## In2GeHfO7 (Cm), +3% biaxial strain in the (001) plane, other dimensions held
DFT (PBE) results
total energy per atom referenced to zero strain: 21.56 meV per atom
average of the two in-plane principal stresses (tension taken as positive): 7.328 GPa

## AuAg2Cl3 (Cmcm)
PBE0@PBE results
calculated minimum direct band gap: 2.246 eV

## diamond cubic Si
DFT (PBE) results
Poisson's ratio (Voigt–Reuss–Hill average): 0.204
theoretical Vickers hardness (Hv, empirical model): 9.707 GPa
longitudinal sound velocity vl (polycrystalline): 8.702 km s⁻¹
vt (polycrystal): 5.306 km s⁻¹
Debye temperature from elastic constants: 638.3 K
experiment: Poisson's ratio 0.23 (substrate, approximate), microindentation hardness 1150 kgf/mm², or 11.28 GPa, longitudinal speed of sound 9101 m/s, or 9.101 km/s, transverse speed of sound 5.84 km/s (approximate), Debye temperature 640 K (bulk value)

## Nb-Ti compound NbTi (Cmmm), on the lattice of NbMn
r2SCAN meta-GGA results
average DOS within approximately ±0.2 eV of the Fermi level: 1.209 states/eV per atom
mean magnitude of the group velocity on the Fermi surface: 4.647 10⁵ m/s

## BiSbSe3 (Cc)
r2SCAN meta-GGA results
remark: doubtful: it relaxed to a cell whose proportions differ from the given one's by over 8%
directional harmonic mean hole mass ⟨1/mh*⟩⁻¹: 0.771 m0

## Ba2NbSnO6 (P4/mmm), -0.75% biaxial strain in the (001) plane
DFT (PBE) results
total energy per atom referenced to zero strain: 1.727 meV per atom
average of the two in-plane principal stresses (tension taken as positive): -2.240 GPa

## TaHf4C2N3 (R-3m), +0.8% biaxial strain in the (0001) plane
PET-OMAD-S (machine-learned potential) results
average volume per atom: 11.6 Å^3/atom

## PtAu (P-6m2)
PET-MAD-S 1.6 (machine-learned potential) results
G_VRH: 32.88 GPa
VRH Young's modulus: 92.82 GPa
elastic stiffness c11: 280.8 GPa
elastic stiffness c12: 160.5 GPa
elastic stiffness c13: 127.6 GPa
elastic stiffness c33: 212.5 GPa

## YScGaN3 (yttrium scandium gallium nitride) (P3m1), on the lattice of YScInN3
B3LYP results
calculated bandgap energy: 2.43 eV

## Au-Cu-Sn compound AuCu2Sn (P-6m2)
SevenNet-l3i5 (machine-learned potential) results
formation energy from the elements: 0.08 eV atom⁻¹

## Hf2S3O (P21), +1.2% biaxial strain in the (001) plane
DFT (PBE) results
maximum distance from O to its first-shell neighbors: 2.119 Å
strain along the (001) plane normal: -0.912 %

## GaAl4PAs4 (R3m), +1% biaxial strain in the (0001) plane
DFT (PBE) results
cell length a: 4.062 Å
cell parameter along the c axis: 49.00 Å
volumetric mass density: 3.617 g/cm^3
average nearest-neighbour interatomic distance: 2.461 Å
d_min(As–first shell): 2.479 Å
maximum distance from As to its first-shell neighbors: 2.489 Å